{"compound": "bare W(110)", "system": "reaction [S]* + Hf(NMe2)4 → NMe2* + [S]Hf(NMe2)3* (Hf(NMe2)4 = tetrakis(dimethylamido)hafnium) at a full inhibitor layer of benzenethiol (bound by PhSH → C6H5* + S* + ½ H2; 2.0 per nm²), 1.48 nm² cell", "method": "optB88-vdW//r2SCAN+rVV10", "remark": "not checked against measurements; an unconfirmed saddle", "transition-state energy (relative to the separated reactants) [eV]": 0.75, "activation barrier (from the adsorbed state) [eV]": 1.87}
{"compound": "4H-SiC", "space_group": "P63mc", "system": "Al on Si's site next to a vacancy of C, 4H polytype, charge 0, spin 1/2, on the hexagonal site of C and the quasi-cubic site of Si, about Cs symmetry, nucleus: Al with 3 C at 1.96 to 1.97 Å, part of the defect, 3.11 Å from the atom with the most spin", "method": "r2SCAN on HSE06 geometries", "quadrupole coupling eQVzz/h of ²⁷Al [MHz]": 20.9, "net spin on the atom (in its Voronoi cell) [electrons]": 0.018}
{"compound": "OH-terminated amorphous InGaZnO₄ (6.9 OH/nm²)", "system": "reaction O-MoO2Cl* + H2O → O-MoO2(OH)* + HCl (co-reactant's ligand exchange; following O-H* + MoO2Cl2 → O-MoO2Cl* + HCl; the grafted Mo is bonded to one O and one OH of the surface), slab model with a 1.16 nm² lateral cell", "method": "r2SCAN+rVV10", "remark": "not checked against measurements; one patch of a glass that a learned potential made", "adsorption energy before reaction (negative if bound) [eV]": -1.18, "reaction energy (from the separated reactants to the separated products) [eV]": 0.34, "reaction energy (from the separated reactants to the separated products, at the best site found) [eV]": 0.22}
{"compound": "amorphous Si3N4 with 4.3 NH2 and 4.3 NH per nm²", "system": "reaction [C4H10O3Si]H* + HfCl4 → [C4H10O3Si]HfCl3* + HCl at a full inhibitor layer of butyltrihydroxysilane (bound by Si(nBu)(OH)3 + NH2* → SiC4H11O3* + NH3; 3.4 per nm²), less one molecule per cell,, 1.16 nm² cell, gas at 10 Pa", "method": "transition-state theory on optB88-vdW//r2SCAN+rVV10", "remark": "not checked against measurements; its edge-sharing tetrahedra may be unusually reactive; one patch of a glass that a learned potential made; the reference layer relaxed to a lower form; the slab has a lower form; with estimated vibrations", "Arrhenius activation energy of desorption of the gaseous product (250 °C) [eV]": 0.33, "log10 of the rate constant of desorption of the gaseous product in s⁻¹ (250 °C)": 12.6}
{"compound": "amorphous Ga-Zn oxide (Ga:Zn = 1:2)", "system": "Ga atom (bonded to 4 O; 3.57 Å from the defect) at an O vacancy (charge 0; the missing O was bonded to 1 Ga and 2 Zn; nearest metals Ga at 1.5 Å, Zn at 1.6 Å, Zn at 2.0 Å, Ga at 3.1 Å and Zn at 3.6 Å)", "method": "HSE06 on r2SCAN geometries", "remark": "such values missed their lab check; a learned potential made the glass", "quadrupole coupling C_Q of ⁷¹Ga [MHz]": 12.7}
{"compound": "gaseous WH(SiH3)Cp2", "method": "ωB97X-D3(BJ)", "dipole moment [D]": 3.85}
{"compound": "the gas-phase dissociative ionization e⁻ + SeOCl → SeO⁺ + Cl + 2 e⁻", "method": "r2SCAN-D4//ωB97X-D3(BJ)", "remark": "not checked against measurements", "thermochemical threshold energy at 0 K [eV]": 12.58}
{"compound": "gas-phase dissociative electron attachment e⁻ + SiMe3(OiPr) → SiMe2(OiPr)⁻ + CH3", "method": "PBE0-D3(BJ)//ωB97X-D3(BJ)", "remark": "not checked against measurements", "thermochemical threshold energy at 0 K [eV]": 2.97}
{"compound": "amorphous mixed oxide of indium, gallium and zinc in the atomic proportions 4:2:3", "system": "O atom (neighbours Zn at 1.93 Å (which has 4 O), Zn at 1.96 Å (5 O), In at 2.12 Å (5 O), Zn at 2.32 Å (5 O)), defect-free quenched configuration #4, spectral broadening 1 eV, measured ZnO peak used as the energy calibration standard", "method": "r2SCAN with half a core hole", "remark": "such values missed their lab check; a learned potential made the glass", "onset of the O K-edge absorption (where the cross-section reaches 0.25 Mb) [eV]": 531.28, "centroid of the O K-edge absorption (over 528 to 548 eV) [eV]": 538.64, "peak energy of the O K-edge absorption (1st of 2 peaks) [eV]": 536.2, "peak energy of the O K-edge absorption (2nd of 2 peaks) [eV]": 538.9}
{"compound": "B substituting for Al at the 180° domain wall on (112̄0) in wurtzite AlN", "system": "armchair-oriented inversion boundary, net defect charge 0 e, 107 Å² of interface per defect", "method": "r2SCAN+rVV10", "shortest bond of B (at its best place at the wall) [Å]": 1.64, "Bader charge of B (at its best place at the wall) [e]": 2.20, "shortest bond of B (in its preferred domain) [Å]": 1.66, "Bader charge of B (in its preferred domain) [e]": 2.18}
{"compound": "tungsten adatom on a free-standing trigonal-prismatic (2H) WSe₂ monolayer", "method": "rev-vdW-DF2", "remark": "the same atoms are lower as another defect; not checked against measurements", "binding energy of the free neutral atom to the sheet (positive if bound) [eV]": 2.65}
{"compound": "(110) surface of silicon with every outermost atom terminated by a single hydrogen atom", "system": "etch step (*Si)(*SiH)2SiH + CF3(g) → (*Si)(*SiH)2Si• + CHF3(g) (CF3• taking H), simulation box with 1.25 nm² in-plane area", "method": "rev-vdW-DF2//r2SCAN+rVV10", "remark": "not checked against measurements", "adsorption energy before reaction (negative if bound) [eV]": -0.17, "reaction energy (from the separated reactants to the separated products) [eV]": -1.21, "reaction energy (from the separated reactants to the adsorbed products, before desorption) [eV]": -1.37, "desorption energy of the gaseous product [eV]": 0.16}
{"compound": "α-cristobalite SiO₂(101) terminated by 4.9 non-geminal single silanol groups per nm²", "system": "reaction O-SiH2I* + O3 → O-SiHI(OOOH)* (oxidant's insertion; following O-H* + SiH2I2 → O-SiH2I* + HI; the grafted Si is bonded to one O of the surface), slab model with a 1.63 nm² lateral cell", "method": "r2SCAN+rVV10", "remark": "not checked against measurements", "adsorption energy before reaction (negative if bound) [eV]": -0.41, "reaction energy (from the separated reactants to the product) [eV]": -3.81}
{"compound": "amorphous mixed oxide of indium, gallium and zinc in the atomic proportions 2:1:3", "system": "In atom (neighbours O at 2.10, 2.14, 2.17, 2.21, 2.29 and 2.51 Å; nearest metal Zn at 2.90 Å; 2.34 Å from the defect) at interstitial H (charge +1; as a hydroxyl; nearest metals Zn at 2.3 Å, In at 2.3 Å, Zn at 2.4 Å, Ga at 2.7 Å and Zn at 3.0 Å)", "method": "r2SCAN ΔSCF", "remark": "not checked against measurements; a learned potential made the glass; without the cell's charged background, about 0.2 eV higher per unit of positive charge", "core-level In 3d binding-energy shift (relative to its element's mean in the defect-free film) [eV]": 0.38}
{"compound": "wurtzite AlN", "space_group": "P63mc", "system": "Si migration by the vacancy mechanism, path: the lowest for long-range travel within one plane, on Al's site, paired with a vacancy of Al, charge -2", "method": "r²SCAN", "remark": "not checked against measurements", "migration barrier [eV]": 3.36}
{"compound": "Cl-terminated Si₀.₅Ge₀.₅(100)-(2×1) (one Cl per dimer atom)", "system": "reaction GeH4 → GeH3* + H*, 1.22 nm² of surface per supercell", "method": "HSE06-D3(BJ)//r2SCAN+rVV10", "remark": "not checked against measurements; one random arrangement of the alloy", "reaction energy (from the separated reactants to the adsorbed products) [eV]": 0.19}